Simulation summary

According to r2SCAN on r2SCAN+rVV10 geometries, intact adsorbed Ti(NMe2)4 on NH<sub>2</sub>/NH-terminated β-Si<sub>3</sub>N<sub>4</sub>(0001) with 6.0 NH<sub>2</sub> nm⁻² and 6.0 NH nm⁻² (θ = 0.67 nm⁻²) has a shift of the vacuum level by the adsorbate (relative to the adsorbate-free surface) of -0.08 eV.
At the r2SCAN on r2SCAN+rVV10 geometries level, intact adsorbed MeOH on Cu<sub>2</sub>O(111) (clean surface) (θ = 0.81 nm⁻²) (remark: another termination may be more stable; the surface is metastable, as it has a lower form; includes a rearrangement of the slab) shows a shift of the vacuum level by the adsorbate (relative to the adsorbate-free surface) of -0.72 eV.
At the r2SCAN on r2SCAN+rVV10 geometries level, intact adsorbed HNEtMe on hydroxylated monoclinic HfO<sub>2</sub>(-111) surface (2.3 terminal OH/nm², 2.3 bridging OH/nm²) (θ = 0.76 nm⁻²) shows a shift of the vacuum level by the adsorbate (relative to the adsorbate-free surface) of -0.45 eV.
According to r2SCAN on r2SCAN+rVV10 geometries, intact adsorbed H2O on SiO<sub>2</sub>(101) (α-cristobalite, OSiMe3: 2.4 nm⁻², OH: 2.4 nm⁻²) (θ = 0.61 nm⁻²) (remark: one of several forms of this termination) has a shift of the vacuum level by the adsorbate (relative to the adsorbate-free surface) of 0.02 eV.
At the r2SCAN on r2SCAN+rVV10 geometries level, reacted PCl3 (split into Cl2P (on O and Zr) and Cl (on Zr)) on clean monoclinic ZrO<sub>2</sub>(-111) slab (θ = 0.75 nm⁻²) (remark: other products may be lower) shows a shift of the vacuum level by the adsorbate (relative to the adsorbate-free surface) of 0.18 eV.
At the r2SCAN on r2SCAN+rVV10 geometries level, reacted SiH2I2 (split into H2ISi (on La and O) and I (on La)) on clean h-La<sub>2</sub>O<sub>3</sub>(0001) surface (θ = 0.83 nm⁻²) (remark: other products may be lower) shows a shift of the vacuum level by the adsorbate (relative to the adsorbate-free surface) of 0.71 eV.
According to r2SCAN on r2SCAN+rVV10 geometries, the adsorbed product of the step H2S → SH* + H* (H2S dissociates at a bond to H) on bare Ge(100) p(2×2) surface with tilted dimers (θ = 0.78 nm⁻²) (remark: the product may have lower forms) has a shift of the vacuum level by the adsorbate (relative to the adsorbate-free surface) of 0.10 eV.
At the r2SCAN on r2SCAN+rVV10 geometries level, reacted atomic O (turned into OH (with H from the slab, on C)) on diamond(100)-(2×1), with one H on each dimer atom (θ = 0.99 nm⁻²) (remark: other products may be lower) shows a shift of the vacuum level by the adsorbate (relative to the adsorbate-free surface) of 0.08 eV.
According to r2SCAN on r2SCAN+rVV10 geometries, intact adsorbed TiBr4 on bare alpha-Al<sub>2</sub>O<sub>3</sub> (0001) (θ = 0.73 nm⁻²) (remark: partly dissociated, with a bond stretched by over 18%) has a shift of the vacuum level by the adsorbate (relative to the adsorbate-free surface) of 0.52 eV.
At the r2SCAN on r2SCAN+rVV10 geometries level, the adsorbed product of the step O-SnBr3* + H2O → O-SnBr2(OH)* + HBr (earlier: SnBr4 binds at O-H and loses Br as HBr) on amorphous InGaZnO4 with 6.9 OH per nm² (coverage 0.86 per nm²) (remark: one small patch, and a learned potential made the glass; the surface is metastable, as it has a lower form; the product may have lower forms) shows a shift of the vacuum level by the adsorbate (relative to the adsorbate-free surface) of 0.70 eV.
According to r2SCAN on r2SCAN+rVV10 geometries, reacted acetylacetone (enol) (split into C5H7O2 (on Zn) and H (on O)) on wurtzite ZnO(10-10) fluorinated to 11.9 F/nm² (θ = 0.75 nm⁻²) (remark: the surface is metastable, as it has a lower form; other products may be lower) has a shift of the vacuum level by the adsorbate (relative to the adsorbate-free surface) of -1.03 eV.
According to r2SCAN on r2SCAN+rVV10 geometries, reacted HBr (split into Br (on In) and H (on O)) on In<sub>2</sub>O<sub>3</sub>(111) (bixbyite, clean surface) (θ = 0.56 nm⁻²) (remark: other products may be lower) has a shift of the vacuum level by the adsorbate (relative to the adsorbate-free surface) of -0.04 eV.
At the r2SCAN on r2SCAN+rVV10 geometries level, reacted HCl (split into Cl (with no bond to the surface) and H (on O)) on OH/H<sub>2</sub>O-terminated AlN(0001) (3:1, one adsorbate on each top Al atom) (θ = 1.00 nm⁻²) (remark: the slab has an unscreened polarization field; the surface is metastable, as it has a lower form; other products may be lower) shows a shift of the vacuum level by the adsorbate (relative to the adsorbate-free surface) of 0.96 eV.
According to r2SCAN on r2SCAN+rVV10 geometries, intact adsorbed Ti(OiPr)4 on MgO(100) (clean surface) (θ = 0.57 nm⁻²) has a shift of the vacuum level by the adsorbate (relative to the adsorbate-free surface) of -0.21 eV.